DFT results

r²SCAN predicts that the (001) surface of LaO3 [Cmcm] (10.4 Å film) (remark: doubtful: the cell's symmetry or starting geometry may have kept it from a lower structure) has a density of states within about 0.2 eV of the Fermi energy of 0.638 states/eV per atom.
HSE12 gives a neutral Pt-on-Te antisite in PtSTe [C2/m] (36-atom cell) a density of states within about 0.4 eV of the Fermi energy of 0.108 states/eV per atom.
r²SCAN gives the (110) surface of HfTiNbPd [P4mm] (4.6 Å film) a density of states within about 0.2 eV of the Fermi energy of 1.168 states/eV per atom.
HSE06 predicts that InAg<sub>8</sub> [I4/mmm] has a calculated energy band gap of 0.00 eV.
HSE06 gives neutral indium on the silver site (In<sub>Ag</sub>) (site 3 of 4) in In<sub>2</sub>ZnAg<sub>9</sub> [P4/mmm] (24-atom cell) a density of states within about 0.4 eV of the Fermi energy of 0.237 states/eV per atom.
optB88-vdW gives the (110) surface of BaCuMnSe3 [Cmcm] (7.6 Å film) an E<sub>vac</sub> − E<sub>F</sub> of 4.30 eV.
LDA gives BiAgRb<sub>2</sub>Cl<sub>6</sub>(100) [I4/m] (7.3 Å film) a calculated smallest direct gap of 2.872 eV.
LDA gives Al<sub>2</sub>PtBa<sub>2</sub> [R-3m] a density of states within about 0.2 eV of the Fermi energy of 0.950 states/eV per atom.
OFR2 predicts that Nb3Au [Pm-3n] has a density of states within about 0.4 eV of the Fermi energy of 1.186 states/eV per atom.
r²SCAN predicts that a manganese substitutional on chromium (Mn<sub>Cr</sub>) (site 1 of 2) in CrCaF<sub>5</sub> [C2/m] (1 in 4) has a total magnetic moment per cell of 1 μ_B and a highest spin moment of any atom of 3.711 μ_B.
HSEsol gives Fe substituting for Ir in ScHfIr2 [P4/mmm] (1 in 16) a density of states within about 0.4 eV of the Fermi energy of 0.261 states/eV per atom.
HSE06 predicts that Al<sub>6</sub>PAs<sub>5</sub> [C2] has a minimum atomic pair distance r<sub>min</sub> of 2.387 Å.
v2-sregTM gives Ir<sub>2</sub>Y<sub>5</sub>(001) [C2/c] (3.5 Å film) a density of states within about 0.2 eV of the Fermi energy of 1.150 states/eV per atom.
HISS gives GaBiO<sub>3</sub>(010) [Pmc2<sub>1</sub>] (11.8 Å film) (remark: doubtful: it includes the strain energy of another functional's geometry) an E<sub>surf</sub> of 1.14 J/m2.
vdW-DF-C09 predicts that IrCaO<sub>4</sub> [C2/c] has a density of states within about 0.4 eV of the Fermi energy of 0.583 states/eV per atom, a spin polarization P close to the Fermi level of 39.84 % and a highest spin moment of any atom of 0.438 μ_B.
PBEsol gives AgAuZrHf(110) [P4mm] (9.8 Å film) an E<sub>surf</sub> of 1.69 J/m2.
optB88-vdW gives a palladium substitutional on copper (Pd<sub>Cu</sub>) in BiCu<sub>4</sub>Ag [F-43m] (1 in 16) (remark: doubtful: it includes the strain energy of another functional's geometry) a substitution energy E<sub>sub</sub> of -0.48 eV.
M06-SX predicts that a neutral La vacancy (next to 3 F) in La2Se2HF [P-6m2] (24-atom cell) (remark: doubtful: the cells may be in different spin or electronic states, so their differences needn't come from the stated change) has a calculated maximum bandgap in the neighbourhood of the Fermi energy of 2.731 eV.
r2SCAN+rVV10 gives a sulfur substitutional on nitrogen (S<sub>N</sub>) in NiBa<sub>3</sub>N<sub>2</sub>O [P4/mmm] (1 in 8) a total magnetic moment per cell of 7 μ_B and a highest spin moment of any atom of 1.081 μ_B.
SevenNet-l3i5 (machine-learned potential) gives Ba2Zn2PAsO [Cm] a frequency of the lowest Γ-point optical mode (negative values denote imaginary frequencies) of 49.50 1/cm.
r²SCAN predicts that a hafnium substitutional on zirconium (Hf<sub>Zr</sub>) (site 2 of 3) in NbTi<sub>3</sub>Zr<sub>3</sub>N<sub>7</sub> [R3m] (16.7% Hf) has a density of states within about 0.4 eV of the Fermi energy of 0.388 states/eV per atom.
HSE06 gives Sr<sub>4</sub>SiGeO<sub>8</sub> [Cmmm] an energy of mixing ΔE<sub>mix</sub> (reference states: Sr<sub>2</sub>SiO<sub>4</sub> and Sr<sub>2</sub>GeO<sub>4</sub>, both in space group I4/mmm) of -1.158 meV/atom.
r2SCAN+rVV10 predicts that the (001) surface of Ni6AuZn5 [P2/m] (18.7 Å film) has a density of states within about 0.2 eV of the Fermi energy of 0.406 states/eV per atom.
PET-OMAD-S (machine-learned potential) predicts that PdPtGe<sub>2</sub> [Pmn2<sub>1</sub>] has a G<sub>VRH</sub> of 53.16 GPa, a VRH Young's modulus of 142.3 GPa, an ω<sub>max</sub>(Γ) of the simulation cell of 244.2 1/cm, a Poisson's ratio (Hill) of 0.339, a v<sub>L</sub> (polycrystal) of 4.332 km/s and a transverse sound velocity v<sub>t</sub> of the polycrystalline aggregate of 2.141 km/s.
PBEsol+DMFT gives PdCo<sub>3</sub>La<sub>4</sub>Ge<sub>4</sub>N<sub>4</sub> [I-42m] a largest paramagnetic-state d-shell local moment at long times of 0.170 μ_B, a largest instantaneous d-shell magnetic moment of 1.416 μ_B and a quasi-particle mass in units of the bare band mass of 1.228.
r²SCAN predicts that a neutral titanium monovacancy (V<sub>Ti</sub>) (12-fold site) in Ti<sub>2</sub>As [P31m] (54-atom cell) has an average outward displacement of the defect's nearest neighbors of -0.073 Å and a maximum host-atom displacement Δr<sub>max</sub> of 0.406 Å.
LDA predicts that Ga substituting for Pt in a sheet of PtSe2 (1 in 12) has an E<sub>vac</sub> − E<sub>F</sub> of 5.99 eV.
r²SCAN predicts that Zr<sub>3</sub>Pb<sub>2</sub>O<sub>8</sub> [C2/m] has a volume of 16.1 A^3/atom.
r²SCAN predicts that GaRh<sub>2</sub>Sc<sub>4</sub>(0001) [R-3m] (21.8 Å film) has an E<sub>vac</sub> − E<sub>F</sub> of 2.77 eV.
HSE06 gives a neutral V_Se center (next to 1 Ac, 2 Bi and 3 Na) in Na2AcBiSe4 [#10] (32-atom supercell, elemental reference states) (remark: doubtful: it includes the strain energy of another functional's geometry) a formation energy of 2.64 eV.
r²SCAN predicts that a neutral copper monovacancy (V<sub>Cu</sub>) (site 4 of 4) in In<sub>3</sub>Cu<sub>8</sub>Ag [P3m1] (36-atom cell, from the pure elements) has a formation energy of 0.83 eV.
HSE06 gives the (11-20) surface of BaLaAu4 [P6/mmm] (4.8 Å film) a calculated energy band gap of 0.00 eV.